First-principles data

Within r²SCAN, an O atom (bonded to 4 In and 1 Zn; to 4 In without the defect; 2.81 Å from the defect) at an O vacancy holding one H (charge -1; as H on metal; the missing O was bonded to 1 In and 2 Zn; nearest metals Zn at 1.9 Å, In at 2.4 Å, Zn at 2.8 Å, Ga at 3.2 Å and Ga at 3.4 Å) in amorphous InGaZnO4 of low density (5.24 g/cm³) (remark: not checked against measurements; a learned potential made the glass; metals trap two of the electrons, and in HSE06 such forms are almost never as stable as charge +1; without the cell's charged background, about 0.2 eV higher per unit of positive charge; with the core hole its sign may differ) is found to have an initial-state O 1s binding-energy shift (relative to its element's mean in the defect-free film) of 0.47 eV and an initial-state O 1s binding-energy shift (relative to the same atom without the defect) of 0.14 eV.